Calculations on gaseous Cu(acac)(NH3) (name: (acetylacetonato)(ammine)copper) with B2GP-PLYP-D3(BJ)//ωB97X-D3(BJ) (remark: not checked against measurements; the ion is at best metastable) yield a VDE of the anionic complex of weakly interacting fragments of 0.97 eV.

Calculations on the gas-phase dissociation SiMe3(OPh) → SiMe3 + OPh with r2SCAN-D4//ωB97X-D3(BJ) (remark: not checked against measurements) yield a bond dissociation energy (BDE) at 0 K of 4.03 eV.